At the r2SCAN, for one domain at 0 K level, Li2BeH4 [I-4] shows an abs(d33) of 0.0 pC/N. According to PBEsol, for one domain at 0 K, Na3AlF6 [R3] has an abs(d33) of 24.7 pC/N. At the r2SCAN, for one domain at 0 K level, Sm3AuSnS7 [P63] shows an abs(d33) of 56.1 pC/N. According to a symmetry test for piezoelectricity, Ca3PN [R-3c] has an abs(d33) of 0.0 pC/N, a highest piezoelectric coupling k² for thickness-longitudinal vibration of 0.0 %, a maximum longitudinal piezoelectric strain coefficient of 0.0 pC/N, a maximum longitudinal piezoelectric stress coefficient of 0.00 C m⁻², a maximum e31,f of 0.00 C m⁻² and a g33,max of 0 mV m/N. At the r2SCAN, for one domain at 0 K level, Li5BaF7 [P31c] shows an abs(d33) of 14.6 pC/N. At the r2SCAN+rVV10, for one domain at 0 K level, LiAlS2 [Pna21] shows an abs(d33) of 6.1 pC/N. According to r2SCAN, for one domain at 0 K, HoAl3(BO3)4 [R32] has an abs(d33) of 0.0 pC/N. At the r2SCAN, for one domain at 0 K level, Na4Al3Si3O12Cl [P63] shows an abs(d33) of 2.0 pC/N. According to r2SCAN, for one domain at 0 K, SmSiBO5 [P31] has an abs(d33) of 1.2 pC/N. According to r2SCAN, for one domain at 0 K, KCa(CO3)F [P-6m2] has an abs(d33) of 0.0 pC/N. According to r2SCAN, for one domain at 0 K, MgAlSiN3 [Cc] has an abs(d33) of 7.4 pC/N. According to PBEsol, for one domain at 0 K, SrAcAlO4 [I4mm] has an abs(d33) of 14.2 pC/N.